Simulation summary

Crystal	Case	Functional	Remark	Result
reactant complex of the gas-phase abstraction Rh(EtCp)(CO)2 + OH → Rh(cyclo[C(CH2CH2)CHCHCHCH])(CO)2 + H2O	S = 1/2	PW6B95-D3(BJ)//ωB97X-D3(BJ)	not checked against measurements	ΔH_298 with respect to the isolated reactants -72.6 kJ mol⁻¹
a-SiOₓ (x = 1.75, Si40O70 model)	reaction Si-Si + HBr → Si-Br + H-Si of one molecule with one Si-Si bond, at one 2.32 Å bond picked for a low transition state, with the attacked Si bonded to 3 O and 1 Si, and the leaving Si to 3 O and 1 Si at angles of 104°, 114° and 115° to the bond, at the transition state	r2SCAN+rVV10	the glass is a bond-switching model; other bonds change too	imaginary normal-mode frequency with the remainder of the glass matrix immobilized 665 cm-1; distance of the leaving Si from the Si under attack 2.61 Å; interatomic distance from the attacked Si center to the Br of the reacting molecule 2.98 Å; Br–H distance (Br from the molecule, H the transferred atom) 1.89 Å; d(Si_leaving–H_transferred) 1.83 Å